[r2SCAN] BiMoO4 (Cmcm): bulk modulus = 136 GPa
[r2SCAN] Hf2Co (I4/mcm), (211) facet: work function = 4.04 eV
[a fit to the RPA's screening (on r2SCAN's bands)] SrZn2P2 (P-3m1): inverse range of the screening = 1.25 Å⁻¹
[r2SCAN+rVV10] MnHf8Te6 (Pmmn): formation energy = -0.69 eV per atom